First-principles data

## Lu2 Se3 (Immm)
PET-MAD-S 1.6 (machine-learned potential) results
formation energy from the elements: -2.1 eV/atom

## O2 Ti1 (I4<sub>1</sub>/amd), ε<sub>biaxial</sub> = +2.4%, strain plane (001)
DFT (PBEsol) results
a: 6.042 angstrom
lattice parameter c: 8.025 angstrom
experiment: unstrained O2 Ti1 (anatase, I41/amd): a = 5.36, c = 9.53 Å (nonstandard C-centred cell, Z = 8, X-ray diffraction)

## Ta2N (P-3m1), (10-10) surface, 8.1 Å film
DFT (PBE) results
WF: 4.0 eV

## In2TeSe (P63mc)
DFT (r2SCAN) results
reciprocal of the direction-averaged inverse hole effective mass: 0.184 mₑ

## As2 In3 Sb1 (P3m1), (11-20) slab, 8.8 Å thin film
PBE+D3 results
remark: doubtful: it includes the strain energy of another functional's geometry
surface formation energy: 0.5 J/m2

## Ga2AlSb3 (P3m1), (11-20) surface, 8.8 Å film
DFT (PBE) results
surface formation energy: 0.5 J/m2

## Ag2 P1 S6 Sb1 (Cm)
HSE06@PBE results
calculated electronic band gap: 1.7 eV

## Cd1 Mg2 S5 Zn2 (R3m), (11-20) slab, 7.9 Å thin film
HSEsol results
calculated electronic band gap: 3.5 eV

## Al1 Ga4 Sb5 (Cm), Sb-site Se (site 3 of 5), sublattice concentration 1/15
DFT (r2SCAN) results
remark: doubtful: it includes the strain energy of another functional's geometry
substitution energy: 0.1 eV

## F1 Hf1 N1 (F-43m), Hf-site Zr, sublattice concentration 1/16
DFT (r2SCAN) results
calculated largest eigenvalue gap in the neighborhood of the Fermi level: 4.203 eV
calculated electronic gap between occupied and empty levels: 4.203 eV

## baddeleyite-type NbNO, O-site P, 25% P substitution
DFT (PBEsol) results
a: 5.196 angstrom
b lattice parameter: 5.117 angstrom
lattice parameter c: 5.455 angstrom
average of the 3 shortest interatomic distances from the doping site: 2.268 angstrom
ΔV/V (per-atom volumes): 12.36 %

## Ga2 N5 Sc3 (C2/m), (100) slab, 13.5 Å thin film
DFT (PBEsol) results
surface formation energy: 2.7 J/m2